Computed values

r²SCAN gives MnGa2Se4 (I-4) a thermal expansion at 300 K (a) of 10.2 ppm/K, a thermal expansion at 300 K (b) of 10.2 ppm/K and a thermal expansion at 300 K (c) of 4.6 ppm/K. r2SCAN+rVV10 predicts that wurtzite InAs has a thermal expansion at 300 K (a) of 4.8 ppm/K, a thermal expansion at 300 K (b) of 4.8 ppm/K and a thermal expansion at 300 K (c) of 5.2 ppm/K. In experiments on InAs (F-43m), the linear thermal expansion coefficient is 4.41 10⁻⁶/K (300 K). In experiments on InAs (zincblende, F-43m), the linear thermal expansion coefficient is 4.52 10⁻⁶/K (300 K).